DFT results

harmonic transition-state theory on RPBE//rev-vdW-DF2 run on the reaction Sc(Me-amd)Cp2* → Sc(Me-amd)(Cp)* + (Cp)* on Al/Sc-terminated Al3Sc(111) precovered with 6.9 H per nm², 2.03 nm² cell, Me-amd: N,N'-dimethylacetamidinate (remark: the search may have missed a lower arrangement of the layer; the barrier may be far too high, as the top wasn't joined to the reactant; no saddle, as the path falls straight to the products; may be too fast, as any rise to the separated fragments isn't counted; the reactant is unbound in this method, so this means little) finished: log10 of the forward rate constant in s⁻¹ at 200 °C = -2.2, log10 of the forward rate constant in s⁻¹ at 300 °C = 0.1, log10 of the forward rate constant in s⁻¹ at 400 °C = 1.7